DFT results

Calculations on MgCd5Se3Te3 in P3m1 with PET-OMAD-S (machine-learned potential) yield a K_0 of 44 GPa.

With PET-OMat-S (machine-learned potential), we obtain for NiMnPd2O4 in C2/m a K_0 of 145 GPa.

Calculations on Cd4HgS5 in P3m1 with Stillinger-Weber (force field) yield a K_0 of 62 GPa.

With GGA-PBE, we obtain for ordered Ta0.25Nb0.75P in Pmm2 a K_0 of 192 GPa.

Calculations on ZnFeCs6Cl10 in I-42m with PET-OMat-S (machine-learned potential) yield a K_0 of 11 GPa.

Calculations on Zr5SiN8 in R-3m with PET-MAD-S 1.6 (machine-learned potential) yield a K_0 of 208 GPa.

With SevenNet-0 (machine-learned potential), we obtain for Ti2Zr3Hf2N7 in C2/m a K_0 of 276 GPa.

Calculations on Pd2CoNi in P-6m2 with EAM (force field) yield a K_0 of 164 GPa.

Calculations on ordered ZnTe0.25Se0.75 in P-43m with PET-OMAD-S (machine-learned potential) yield a K_0 of 58 GPa.

With PET-OMat-S (machine-learned potential), we obtain for Li2SbNbO6 in R-3 a K_0 of 140 GPa.

Calculations on Mo2Ta2Ge3Si5 in Amm2 with MACE-MPA-0 (machine-learned potential) yield a K_0 of 195 GPa.

With PET-OMat-S (machine-learned potential), we obtain for PtCoSi2 in Pm a K_0 of 183 GPa.

With PET-OMat-S (machine-learned potential), we obtain for ScHf2V in Pmm2 a K_0 of 78 GPa.

With PET-OMat-S (machine-learned potential), we obtain for ZnMg2Se2Te in Immm a K_0 of 55 GPa.

With LDA, we obtain for GeSb4Se4 in P-3m1 a K_0 of 50 GPa.

Calculations on barium fluorohydride (BaHF) in F-43m with GGA-PBEsol yield a K_0 of 46 GPa.

With SevenNet-l3i5 (machine-learned potential), we obtain for TiFe2PbO6 in R3 a K_0 of 133 GPa.

Calculations on 4H-carborundum (relaxed from P63mc polymorph 1) with GFN1-xTB (tight binding) yield a K_0 of 204 GPa. As measured, it has a bulk modulus of 220 GPa (4H, 300 K, adiabatic, from measured elastic constants).

With MACE-MPA-0 (machine-learned potential), we obtain for Sn2GeSiO8 in Cmmm a K_0 of 206 GPa.

Calculations on ordered Hf0.875Zr0.125N in P-6m2 with MACE-MPA-0 (machine-learned potential) yield a K_0 of 265 GPa.

Calculations on Ru2W in P-3m1 with r²SCAN yield a K_0 of 308 GPa.

With GGA-PBE, we obtain for Al3PAsSb in P3m1 a K_0 of 63 GPa.

Calculations on ordered In0.5Ga0.5S in P-6m2 (using the InGaSe2 cell parameters) with PBE+D3(BJ) yield a K_0 of 12 GPa.

Calculations on Ba3Fe2O5S in P4/mmm with MACE-MPA-0 (machine-learned potential) yield a K_0 of 77 GPa.